{"formula": "amorphous InGaZnO4 (cooled at 270 K/ps)", "case": "Ga atom (bonded to 4 O at 1.80 to 1.88 Å), defect-free, quenched sample 2", "xc": "r2SCAN with semicore states", "remark": "such values missed their lab check; a learned potential made the glass", "C_Q(⁷¹Ga) [MHz]": 14.9}